r2SCAN run on Lu2BiGaO6 (space group Cmc21) finished: net spin moment = 0.00 μB/atom
r2SCAN+rVV10 run on Mn₂Ga₂Se₅ (manganese gallium selenide) (space group P3̄m1) finished: volume = 22.9 A^3/atom
DD-r2SCANH with spin-orbit coupling run on Ba2CaTeO6 (space group Fm-3m) finished: bandgap difference (lowest direct − fundamental, DD-r2SCANH) = 0.00 eV
self-consistent phonons (a learned potential corrected by r2SCAN, on DFT's structure as the potential relaxed it when warm) run on BeCN2 (space group Cmc21), temperature: 300 finished: lowest static phonon frequency in the supercell at 300 K (SCPH, r2SCAN-corrected potential) = 47 cm^-1, SCPH static frequency of the lowest cell-doubling phonon at 300 K with an r2SCAN-corrected MLIP = 82 cm^-1, static SCPH frequency of the lowest zone-center optical mode at 300 K using an r2SCAN-corrected MLIP = 269 cm^-1, lowest optical ω_static(Γ), if polar (SCPH, 300 K, r2SCAN-corrected MLP) = 269 cm^-1, anharmonicity measure σ including zero-point motion at 300 K from SCPH with an r2SCAN-corrected potential = 0.20, volume at 300 K from SCPH with an r2SCAN-corrected machine-learned potential = 7.65 A^3/atom
PBE run on LiTa3B6 (space group P-1) finished: calculated electronic band gap = 0.00 eV
r2SCAN run on CaIrAs (space group Cmcm) finished: formation energy = -0.85 eV per atom
PBE run on TmHfPd4Sn2 (space group R-3m) (remark: 4f moments left out) finished: net spin moment = 0.00 μB/atom
HSE06 run on Bi₂Sn₃Br₆ (bismuth tin bromide) (space group R3̄m) finished: calculated minimum direct band gap = 0.25 eV